Calculated properties

Crystal & Symmetry & Functional & Result \\
\hline
lead magnesium titanium oxide (Pb3Mg4TiO12) & Pbca & r²SCAN+rVV10 & density 6.68 g/cm³; energy above competing phases 52 meV/atom; cohesive energy 4.94 eV/atom \\
CsBaP7 & P21/m & r²SCAN+rVV10 & density 3.01 g/cm³; energy above competing phases 44 meV/atom; cohesive energy 3.65 eV/atom \\
lithium strontium vanadium sulfide (LiSrVS4) & I-4 & r²SCAN+rVV10 & density 2.81 g/cm³; energy above competing phases 46 meV/atom; cohesive energy 4.43 eV/atom \\
Pt-Cd compound Pt3Cd & Cmmm & DFT-PBE & density 17.66 g/cm³; energy above competing phases -30 meV/atom; cohesive energy 4.53 eV/atom; states at Fermi level 0.87 per eV per atom \\
Pd-Ga compound PdGa & Pm-3m & DFT-r2SCAN & density 10.03 g/cm³; cohesive energy 4.03 eV/atom; states at Fermi level 0.319 per eV per atom \\
Tb-Ni-Pb compound Tb6Ni2Pb & Immm & DFT-r2SCAN & density 9.10 g/cm³; energy above competing phases 39 meV/atom; states at Fermi level 0.85 per eV per atom \\
lead platinum sulfide (PbPtS2) & P4bm & DFT-PBEsol & density 9.12 g/cm³; states at Fermi level 0.06 per eV per atom \\
neodymium nickel germanide (NdNiGe3) & I4mm & DFT-r2SCAN & density 7.61 g/cm³; energy above competing phases 63 meV/atom; states at Fermi level 0.21 per eV per atom \\